DFT results

HSE06-D3(BJ)//r2SCAN+rVV10 predicts that the etch step (*O)2SiF2 + HCl(g) + NH3(g) → (*O)SiClF2 + *OH + NH3(g) (HCl breaking the Si-O back bond, with NH3 as the proton's relay; once the site has reacted with 1 HF) on amorphous SiO2 surface bearing 4.1 OH per square nanometer (at the Si that starts bonded to F at 1.57, F at 1.58, O at 1.60 and O at 1.61 Å, whose 1.61 Å bond breaks, 1.45 nm² cell) (remark: not checked against measurements; a proton is already shared or passed in the adsorbed state; one patch of a glass that a learned potential made; one site of one small amorphous model; the surface is metastable, as it has a lower form) has a coadsorption energy E_coads of both reactant molecules (negative = bound) of -2.07 eV.